DFT results

Crystal, Symmetry, Case, Theory, Remark, Result
TiReSi, P31m, "silver at the rhenium position, substituted fraction x = 1/9", PBEsol, -, density of states within about 0.4 eV of the Fermi level 0.346 states/eV per atom
LaRhSi3, I4mm, "gallium at the silicon position (5-fold site), substituted fraction x = 1/15", r²SCAN, "doubtful: the average over energy may be far from the value at the Fermi level itself, and can even change the other way", density of states within about 0.4 eV of the Fermi level 0.309 states/eV per atom
barium iron tantalate, P4/mmm, -, LDA, -, density of states within about 0.4 eV of the Fermi level 0.269 states/eV per atom; spin polarisation near the Fermi level -39.91 %; largest spin moment on one atom 2.728 μB
TaNbP2, P-6m2, -, rSCAN, -, density of states within about 0.4 eV of the Fermi level 0.208 states/eV per atom
ZrMo3Te8, Pm, "Bi substituting for Te (site 3 of 8), 1 in 16", r2SCAN+rVV10, -, density of states within about 0.4 eV of the Fermi level 0.469 states/eV per atom
α-Zr, P63/mmc, "(11-20) surface, 8.0 Å film", BLYP, -, density of states within about 0.4 eV of the Fermi level 1.509 states/eV per atom
MnP-type platinum silicide, -, "gallium at the silicon position, 25% Ga-doped", r²SCAN, -, density of states within about 0.4 eV of the Fermi level 0.199 states/eV per atom
Cd3SSe2, P-3m1, -, LDA (VWN), doubtful, density of states within about 0.4 eV of the Fermi level 0.170 states/eV per atom